Simulation summary

An In atom (neighbours O at 2.06, 2.08, 2.15 and 2.27 Å; nearest metal Ga at 3.08 Å; 1.99 Å from the defect) with the most spin in its sphere at an O vacancy (charge +1; the missing O was bonded to 2 In, 1 Ga and 1 Zn; nearest metals In at 2.0 Å, Zn at 2.2 Å, Ga at 2.3 Å, In at 2.8 Å and Zn at 3.2 Å) in InGaZnO4 in the amorphous phase was studied in LAK on r²SCAN geometries (remark: not checked against measurements; a learned potential made the glass; it may ionize in a larger cell; the isotropic part lacks core polarization; this form is never the stable one in HSE06), where its A_iso(¹¹⁵In) equals 3021 MHz, its ¹¹⁵In HFCC (smallest-magnitude principal component) equals 2944 MHz, its intermediate-magnitude principal value of the ¹¹⁵In hyperfine tensor equals 2950 MHz and its A_max(¹¹⁵In) (hyperfine principal value of largest magnitude) equals 3168 MHz.